Simulation summary

binary-encounter-Bethe (BEB) theory on Hartree-Fock orbitals with an ωB97M-V threshold run on gaseous MnH(CO)4, name: tetracarbonylhydridomanganese (remark: not checked against measurements) finished: kiz (Maxwellian, Te = 2 eV) = 2.3e-16 m³/s, kiz (Maxwellian, Te = 3 eV) = 1.8e-15 m³/s, kiz (Maxwellian, Te = 5 eV) = 1.2e-14 m³/s, kiz (Maxwellian, Te = 10 eV) = 7.1e-14 m³/s
binary-encounter-Bethe (BEB) theory on G0W0 levels//ωB97X-D3(BJ) run on gaseous IrCp, name: (cyclopentadienyl)iridium (remark: not checked against measurements) finished: kiz (Maxwellian, Te = 2 eV) = 2.3e-15 m³/s, kiz (Maxwellian, Te = 3 eV) = 1.1e-14 m³/s, kiz (Maxwellian, Te = 5 eV) = 4.9e-14 m³/s, kiz (Maxwellian, Te = 10 eV) = 1.9e-13 m³/s
binary-encounter-Bethe (BEB) theory on G0W0 levels//ωB97X-D3(BJ) run on gaseous PMe2, name: dimethylphosphorus (remark: not checked against measurements) finished: kiz (Maxwellian, Te = 2 eV) = 4.6e-16 m³/s, kiz (Maxwellian, Te = 3 eV) = 3.1e-15 m³/s, kiz (Maxwellian, Te = 5 eV) = 1.7e-14 m³/s, kiz (Maxwellian, Te = 10 eV) = 8.1e-14 m³/s
binary-encounter-Bethe (BEB) theory on G0W0 levels//ωB97X-D3(BJ) run on gaseous GaCl2I, name: dichloroiodogallium (remark: not checked against measurements) finished: kiz (Maxwellian, Te = 2 eV) = 3.8e-16 m³/s, kiz (Maxwellian, Te = 3 eV) = 3.4e-15 m³/s, kiz (Maxwellian, Te = 5 eV) = 2.2e-14 m³/s, kiz (Maxwellian, Te = 10 eV) = 1.1e-13 m³/s
binary-encounter-Bethe (BEB) theory on Hartree-Fock orbitals with an ωB97M-V threshold run on gaseous Pd(NH2)(hfac), name: amido(hexafluoroacetylacetonato)palladium (remark: not checked against measurements) finished: kiz (Maxwellian, Te = 2 eV) = 2.6e-16 m³/s, kiz (Maxwellian, Te = 3 eV) = 2.2e-15 m³/s, kiz (Maxwellian, Te = 5 eV) = 1.6e-14 m³/s, kiz (Maxwellian, Te = 10 eV) = 1e-13 m³/s
binary-encounter-Bethe (BEB) theory on G0W0 levels//ωB97X-D3(BJ) run on gaseous SnMe3(O2CH), name: (formato)trimethyltin (remark: not checked against measurements) finished: kiz (Maxwellian, Te = 2 eV) = 3.3e-16 m³/s, kiz (Maxwellian, Te = 3 eV) = 3e-15 m³/s, kiz (Maxwellian, Te = 5 eV) = 2.2e-14 m³/s, kiz (Maxwellian, Te = 10 eV) = 1.2e-13 m³/s
binary-encounter-Bethe (BEB) theory on G0W0 levels//ωB97X-D3(BJ) run on gaseous ZrCl2(NMe2), name: dichloro(dimethylamido)zirconium (remark: not checked against measurements) finished: kiz (Maxwellian, Te = 2 eV) = 8.8e-16 m³/s, kiz (Maxwellian, Te = 3 eV) = 5.7e-15 m³/s, kiz (Maxwellian, Te = 5 eV) = 3.2e-14 m³/s, kiz (Maxwellian, Te = 10 eV) = 1.5e-13 m³/s
binary-encounter-Bethe (BEB) theory on G0W0 levels//ωB97X-D3(BJ) run on gaseous TaF3Cl2, name: dichlorotrifluorotantalum (remark: not checked against measurements) finished: kiz (Maxwellian, Te = 2 eV) = 9.3e-17 m³/s, kiz (Maxwellian, Te = 3 eV) = 1.2e-15 m³/s, kiz (Maxwellian, Te = 5 eV) = 1.1e-14 m³/s, kiz (Maxwellian, Te = 10 eV) = 7.2e-14 m³/s
binary-encounter-Bethe (BEB) theory on Hartree-Fock orbitals with an ωB97M-V threshold run on gaseous pyrazine (remark: not checked against measurements) finished: kiz (Maxwellian, Te = 2 eV) = 2.8e-16 m³/s, kiz (Maxwellian, Te = 3 eV) = 2.2e-15 m³/s, kiz (Maxwellian, Te = 5 eV) = 1.4e-14 m³/s
binary-encounter-Bethe (BEB) theory on Hartree-Fock orbitals with an ωB97M-V threshold run on gaseous Cu(Me-amd)2, name: bis(N,N'-dimethylacetamidinato)copper (remark: not checked against measurements) finished: kiz (Maxwellian, Te = 2 eV) = 1.3e-15 m³/s, kiz (Maxwellian, Te = 3 eV) = 7.6e-15 m³/s, kiz (Maxwellian, Te = 5 eV) = 4.2e-14 m³/s, kiz (Maxwellian, Te = 10 eV) = 2.1e-13 m³/s
binary-encounter-Bethe (BEB) theory on G0W0 levels//ωB97X-D3(BJ) run on gaseous ZnEtBr, name: bromo(ethyl)zinc (remark: not checked against measurements) finished: kiz (Maxwellian, Te = 2 eV) = 3.7e-16 m³/s, kiz (Maxwellian, Te = 3 eV) = 3.1e-15 m³/s, kiz (Maxwellian, Te = 5 eV) = 1.9e-14 m³/s, kiz (Maxwellian, Te = 10 eV) = 9.7e-14 m³/s
binary-encounter-Bethe (BEB) theory on G0W0 levels//ωB97X-D3(BJ) run on gaseous As(tBu)Cl2, name: (tert-butyl)dichloroarsine (remark: not checked against measurements) finished: kiz (Maxwellian, Te = 2 eV) = 4.9e-16 m³/s, kiz (Maxwellian, Te = 3 eV) = 4.3e-15 m³/s, kiz (Maxwellian, Te = 5 eV) = 3e-14 m³/s, kiz (Maxwellian, Te = 10 eV) = 1.6e-13 m³/s
binary-encounter-Bethe (BEB) theory on G0W0 levels//ωB97X-D3(BJ) run on gaseous SiH(NHMe), name: hydrido(methylamido)silicon (remark: not checked against measurements) finished: kiz (Maxwellian, Te = 2 eV) = 5.1e-16 m³/s, kiz (Maxwellian, Te = 3 eV) = 3.3e-15 m³/s, kiz (Maxwellian, Te = 5 eV) = 1.8e-14 m³/s, kiz (Maxwellian, Te = 10 eV) = 7.9e-14 m³/s
binary-encounter-Bethe (BEB) theory on G0W0 levels//ωB97X-D3(BJ) run on gaseous Ru(CO)2(N2), name: dicarbonyl(dinitrogen)ruthenium (remark: not checked against measurements) finished: kiz (Maxwellian, Te = 2 eV) = 1.1e-15 m³/s, kiz (Maxwellian, Te = 3 eV) = 6e-15 m³/s, kiz (Maxwellian, Te = 5 eV) = 2.8e-14 m³/s, kiz (Maxwellian, Te = 10 eV) = 1.2e-13 m³/s
binary-encounter-Bethe (BEB) theory on Hartree-Fock orbitals with an ωB97M-V threshold run on gaseous SiCl3(OAc), name: (acetato)trichlorosilane (remark: not checked against measurements) finished: kiz (Maxwellian, Te = 2 eV) = 1.6e-16 m³/s
binary-encounter-Bethe (BEB) theory on G0W0 levels//ωB97X-D3(BJ) run on gaseous SnCl2(thf), name: dichloro(tetrahydrofuran)tin (remark: not checked against measurements) finished: kiz (Maxwellian, Te = 2 eV) = 6.9e-16 m³/s, kiz (Maxwellian, Te = 3 eV) = 5.5e-15 m³/s, kiz (Maxwellian, Te = 5 eV) = 3.5e-14 m³/s, kiz (Maxwellian, Te = 10 eV) = 1.7e-13 m³/s
binary-encounter-Bethe (BEB) theory on G0W0 levels//ωB97X-D3(BJ) run on gaseous GeCl2(OH)2, name: dichlorodihydroxygermane (remark: not checked against measurements) finished: kiz (Maxwellian, Te = 2 eV) = 1.5e-16 m³/s, kiz (Maxwellian, Te = 3 eV) = 1.7e-15 m³/s, kiz (Maxwellian, Te = 5 eV) = 1.3e-14 m³/s, kiz (Maxwellian, Te = 10 eV) = 8e-14 m³/s
binary-encounter-Bethe (BEB) theory on G0W0 levels//ωB97X-D3(BJ) run on gaseous GeMe2(SiH3), name: dimethyl(silyl)germanium (remark: not checked against measurements) finished: kiz (Maxwellian, Te = 2 eV) = 7.8e-16 m³/s, kiz (Maxwellian, Te = 3 eV) = 5e-15 m³/s, kiz (Maxwellian, Te = 5 eV) = 2.7e-14 m³/s, kiz (Maxwellian, Te = 10 eV) = 1.3e-13 m³/s
binary-encounter-Bethe (BEB) theory on G0W0 levels//ωB97X-D3(BJ) run on gaseous GaH3(SMe2), name: (dimethyl sulfide)trihydridogallium (remark: not checked against measurements) finished: kiz (Maxwellian, Te = 2 eV) = 4.1e-16 m³/s, kiz (Maxwellian, Te = 3 eV) = 3.3e-15 m³/s, kiz (Maxwellian, Te = 5 eV) = 2.1e-14 m³/s, kiz (Maxwellian, Te = 10 eV) = 1.1e-13 m³/s
binary-encounter-Bethe (BEB) theory on G0W0 levels//ωB97X-D3(BJ) run on gaseous SnMe3(OAc), name: (acetato)trimethyltin (remark: not checked against measurements) finished: kiz (Maxwellian, Te = 2 eV) = 3.9e-16 m³/s, kiz (Maxwellian, Te = 3 eV) = 3.6e-15 m³/s, kiz (Maxwellian, Te = 5 eV) = 2.6e-14 m³/s, kiz (Maxwellian, Te = 10 eV) = 1.4e-13 m³/s
binary-encounter-Bethe (BEB) theory on G0W0 levels//ωB97X-D3(BJ) run on gaseous Mg(SMe)2, name: bis(methanethiolato)magnesium (remark: not checked against measurements) finished: kiz (Maxwellian, Te = 2 eV) = 1e-15 m³/s, kiz (Maxwellian, Te = 3 eV) = 6.7e-15 m³/s, kiz (Maxwellian, Te = 5 eV) = 3.6e-14 m³/s, kiz (Maxwellian, Te = 10 eV) = 1.5e-13 m³/s
binary-encounter-Bethe (BEB) theory on G0W0 levels//ωB97X-D3(BJ) run on gaseous Sr(allyl), name: (allyl)strontium (remark: not checked against measurements) finished: kiz (Maxwellian, Te = 2 eV) = 5.2e-15 m³/s, kiz (Maxwellian, Te = 3 eV) = 1.8e-14 m³/s, kiz (Maxwellian, Te = 5 eV) = 5.5e-14 m³/s, kiz (Maxwellian, Te = 10 eV) = 1.6e-13 m³/s
binary-encounter-Bethe (BEB) theory on G0W0 levels//ωB97X-D3(BJ) run on gaseous Ti(NCO)(OMe)3, name: (isocyanato)trimethoxotitanium (remark: not checked against measurements) finished: kiz (Maxwellian, Te = 2 eV) = 3.8e-16 m³/s, kiz (Maxwellian, Te = 3 eV) = 3.4e-15 m³/s, kiz (Maxwellian, Te = 5 eV) = 2.5e-14 m³/s, kiz (Maxwellian, Te = 10 eV) = 1.4e-13 m³/s
binary-encounter-Bethe (BEB) theory on G0W0 levels//ωB97X-D3(BJ) run on gaseous BaBr, name: barium monobromide (remark: not checked against measurements; too low, as an outer core shell is left out) finished: kiz (Maxwellian, Te = 2 eV) = 5.8e-15 m³/s, kiz (Maxwellian, Te = 3 eV) = 1.9e-14 m³/s, kiz (Maxwellian, Te = 5 eV) = 5.7e-14 m³/s, kiz (Maxwellian, Te = 10 eV) = 1.5e-13 m³/s